Crystal, Symmetry, Theory, Result
GaZn2Sr2, C2/m, r²SCAN, worst-axis ρ0λ 47.2 ×10⁻¹⁶ Ω m²; spin polarization of the current 7 %
C8H6Br4, P2_1/c, r2SCAN+rVV10 shifted to the HSE06 gap, "principal refractive index at 589 nm (axis inclined 3° to c) 1.80; n (λ = 589 nm, E nearly ⊥ bc) 1.96; index of refraction for b-polarized light (589 nm) 2.09"
V3TeI4Cl3, Cm, r2SCAN+U+rVV10, hole effective mass along b 2.3 mₑ; mh* along a 2.7 mₑ; c-axis hole effective mass 14 mₑ
Au3Bi5Sb, P31m, r2SCAN+rVV10, B0 56 GPa
Os2Si3, Pbcn, r²SCAN, mean Os Bader volume 19.2 Å^3; mean Si Bader volume 10.6 Å^3
PbCs, I4_1/acd, r²SCAN, energy separation ΔE to the next valence band 0.16 eV
Ru2UGd, P4/mmm, r²SCAN, saturation magnetization 1.23 T; spin polarization at the Fermi level 27 %
Al4Cu2Sc5, Pbam, r²SCAN, average volume per atom 18 Å^3/atom
VTiAt6, P-31m, r2SCAN+rVV10, enthalpy of formation -0.6 eV per atom
SnRuMn2, I-4m2, r²SCAN, DOS at EF 0.34 per eV per atom
Ti4CaSe8, R-3m, HSE06, largest magnitude of the magnetisation integrated over one Ti-centred atomic sphere 0.78 μ_B
La5Fe3In2, I213, r²SCAN, occupation n_5d per La atom 2.3; occupied La 5d band centre relative to EF -1.49 eV; occupation n_4f per La atom 0.2; occupied La 4f band centre relative to EF -1.02 eV; occupation n_3d per Fe atom 6.7; occupied Fe 3d band centre relative to EF -2.18 eV